TiRh3 (Pm-3m): theory against experiment

Lattice constant a: calculated: AM05 3.794 Å; vdW-DF3-opt2 3.822 Å; revTPSS 3.805 Å; r2SCAN+D4 3.81 Å; r2SCANh 3.807 Å; PBE0 3.803 Å; hybrid DFT (HSE06) 3.802 Å; DFT (PBEsol) 3.799 Å; DFT (LDA) 3.77 Å; SCAN 3.806 Å; optB88-vdW 3.846 Å; DFT (PBE) 3.847 Å; DFT (r2SCAN) 3.821 Å; r2SCAN+rVV10 3.809 Å | expt.: 3.845 Å (AuCu3 type); 3.815 Å (77.5 to 80 at% Rh, annealed 600 to 1630 C); 3.821 Å (AuCu3 type); 3.823 Å (AuCu3 type, alloys with 73 to 80 at.% Rh)
Band gap: calculated: hybrid DFT (HSE06) 0.00 eV; BLYP 0.00 eV; rMS-RPBEl 0.00 eV; optPBE-vdW 0.00 eV; LDA (VWN) 0.00 eV; HSEsol 0.00 eV; DFT (r2SCAN) 0.00 eV; DFT (LDA) 0.00 eV; PW91 0.00 eV; MVS 0.00 eV; DFT (PBE) 0.00 eV; DFT (PBEsol) 0.00 eV; optB88-vdW 0.00 eV; HSE03 0.00 eV | expt.: 0 eV (a metal, no gap)
Debye temperature: calculated: DFT (LDA) 512 K; revTPSS 507 K; vdW-DF3-opt2 489 K; DFT (PBE) 476.8 K; vdW-DF2 433 K; DFT (PBEsol) 500.1 K; revPBE 469 K; B3LYP 492 K; BLYP 444 K; hybrid DFT (HSE06) 524 K; PBE0 536 K; DFT (r2SCAN) 495 K; rev-vdW-DF2 487 K; PBE+D3 500 K | expt.: 526 K (calorimetric)